First-principles data

Al<sub>2</sub>As<sub>3</sub>B<sub>4</sub>PSb<sub>2</sub> (space group Cm) / HSE / calculated smallest direct gap 1.279 eV / hole mass (harmonic mean over directions) 0.272 m_e
spinel cadmium indium oxide (space group Fd-3m), under an applied pressure of 8 GPa / DD-r2SCANH / calculated smallest direct gap 3.524 eV
γ-indium(II) selenide, uniaxial strain ∥ [1-100]: +2%, transverse dimensions constant / HSE06+D3 / calculated smallest direct gap 1.051 eV / energy relative to the unstrained cell 2.446 meV/atom / uniaxial stress, positive in tension 1.319 GPa [expt.: unstrained InSe (rhombohedral, R3m): smallest direct gap 1.35 eV]
C<sub>38</sub>H<sub>22</sub> (space group P2<sub>1</sub>/c) / optB88-vdW / calculated smallest direct gap 1.447 eV
BBrClI (space group P2<sub>1</sub>/m) / HSE06+D3 / calculated smallest direct gap 4.706 eV
C<sub>16</sub>H<sub>4</sub>Cl<sub>4</sub>N<sub>4</sub> (space group P-1) / DFT-LDA / calculated smallest direct gap 1.541 eV
9R-zinc(II) sulfide / PBE0 / calculated smallest direct gap 4.102 eV [expt.: ZnS (zinc blende, F-43m): band gap 3.68 eV (direct, bulk)]
KLiSe (space group P4/nmm) / GGA-PBEsol / calculated smallest direct gap 2.605 eV
Sc6S2Se2Te5 (space group C2/m), at 1.5 GPa / rev-vdW-DF2 / calculated smallest direct gap 0.509 eV
Pd<sub>2</sub>Si<sub>2</sub>TiZr (space group R3m), (11-20) in-plane biaxial strain of +2.4% / HSE / calculated smallest direct gap 1.498 eV / median energy of the optical transitions 3.394 eV / energy relative to the unstrained cell 16.06 meV/atom / mean in-plane stress, positive in tension 5.976 GPa
GaSSeTl (space group P6<sub>3</sub>mc), +1.2% [11-20] uniaxial strain / SCAN0 / calculated smallest direct gap 1.671 eV
CaO<sub>6</sub>Sn<sub>2</sub>Sr (space group P4/mmm) / DD-PBE0 / calculated smallest direct gap 3.940 eV / median energy of the optical transitions 11.18 eV